DFT results

gas-phase reaction SiMe3Br → SiMe2Br + Me by a collision-limit estimate on CCSD(T)//PBE0-D3(BJ) (remark: not checked against measurements) => log10 of an upper bound on the high-pressure rate constant in s⁻¹ (200 °C) -23.3, log10 of an upper bound on the high-pressure rate constant in s⁻¹ (300 °C) -15.9, log10 of an upper bound on the high-pressure rate constant in s⁻¹ (400 °C) -10.8
gas-phase reaction InHMe2 → InMe2 + H by a collision-limit estimate on r2SCAN-D4//PBE0-D3(BJ) (remark: not checked against measurements) => log10 of an upper bound on the high-pressure rate constant in s⁻¹ (200 °C) -14.8, log10 of an upper bound on the high-pressure rate constant in s⁻¹ (300 °C) -9.3, log10 of an upper bound on the high-pressure rate constant in s⁻¹ (400 °C) -5.4
gas-phase reaction SbH2(NHMe) → SbH2 + NHMe by a collision-limit estimate on ωB97M(2)//PBE0-D3(BJ) (remark: not checked against measurements) => log10 of an upper bound on the high-pressure rate constant in s⁻¹ (200 °C) -7.6, log10 of an upper bound on the high-pressure rate constant in s⁻¹ (300 °C) -3.2, log10 of an upper bound on the high-pressure rate constant in s⁻¹ (400 °C) 0.0
gas-phase reaction [GaCl2(OH)]2 → 2 GaCl2(OH) by a collision-limit estimate on ωB97M(2)//PBE0-D3(BJ) (remark: not checked against measurements) => log10 of an upper bound on the high-pressure rate constant in s⁻¹ (200 °C) -1.9, log10 of an upper bound on the high-pressure rate constant in s⁻¹ (300 °C) 2.0, log10 of an upper bound on the high-pressure rate constant in s⁻¹ (400 °C) 4.7
gas-phase reaction Mo(C6H6)(CO)3 → Mo(CO)3 + C6H6 by a collision-limit estimate on CCSD(T)//PBE0-D3(BJ) (remark: not checked against measurements) => log10 of an upper bound on the high-pressure rate constant in s⁻¹ (200 °C) -11.9, log10 of an upper bound on the high-pressure rate constant in s⁻¹ (300 °C) -6.6, log10 of an upper bound on the high-pressure rate constant in s⁻¹ (400 °C) -2.9
the gas-phase reaction MoCl5I → MoCl5 + I by a collision-limit estimate on PBE0-D3(BJ) (remark: not checked against measurements; at the collision or kT/h limit) => log10 of an upper bound on the high-pressure rate constant in s⁻¹ (200 °C) 13.0
gas-phase reaction Zr(NCO)(OMe)3 → Zr(OMe)3 + NCO by a collision-limit estimate on PBE0-D3(BJ) (remark: not checked against measurements) => log10 of an upper bound on the high-pressure rate constant in s⁻¹ (200 °C) -35.7, log10 of an upper bound on the high-pressure rate constant in s⁻¹ (300 °C) -26.0, log10 of an upper bound on the high-pressure rate constant in s⁻¹ (400 °C) -19.2
gas-phase reaction AlCpMe2 → AlCpMe + Me by a collision-limit estimate on PBE0-D3(BJ) (remark: not checked against measurements) => log10 of an upper bound on the high-pressure rate constant in s⁻¹ (200 °C) -16.3, log10 of an upper bound on the high-pressure rate constant in s⁻¹ (300 °C) -10.3, log10 of an upper bound on the high-pressure rate constant in s⁻¹ (400 °C) -6.0
the gas-phase reaction CoCp(cod) → CoCp + cod, cod: 1,5-cyclooctadiene by a collision-limit estimate on r2SCAN-D4//PBE0-D3(BJ) (remark: not checked against measurements) => log10 of an upper bound on the high-pressure rate constant in s⁻¹ (200 °C) -15.6, log10 of an upper bound on the high-pressure rate constant in s⁻¹ (300 °C) -9.3, log10 of an upper bound on the high-pressure rate constant in s⁻¹ (400 °C) -4.9
gas-phase reaction [Mg(SiMe3)2]2 → 2 Mg(SiMe3)2 by a collision-limit estimate on ωB97M(2)//PBE0-D3(BJ) (remark: not checked against measurements; at the collision or kT/h limit) => log10 of an upper bound on the high-pressure rate constant in s⁻¹ (300 °C) 13.1, log10 of an upper bound on the high-pressure rate constant in s⁻¹ (400 °C) 13.1
gas-phase reaction InMe3(PMe3) → InMe3 + PMe3 by a collision-limit estimate on ωB97M(2)//PBE0-D3(BJ) (remark: not checked against measurements) => log10 of an upper bound on the high-pressure rate constant in s⁻¹ (200 °C) 10.3, log10 of an upper bound on the high-pressure rate constant in s⁻¹ (300 °C) 11.7, log10 of an upper bound on the high-pressure rate constant in s⁻¹ (400 °C) 12.6
the gas-phase reaction GaMe2Br → GaMe2 + Br by a collision-limit estimate on ωB97M(2)//PBE0-D3(BJ) (remark: not checked against measurements) => log10 of an upper bound on the high-pressure rate constant in s⁻¹ (200 °C) -27.8, log10 of an upper bound on the high-pressure rate constant in s⁻¹ (300 °C) -20.1, log10 of an upper bound on the high-pressure rate constant in s⁻¹ (400 °C) -14.6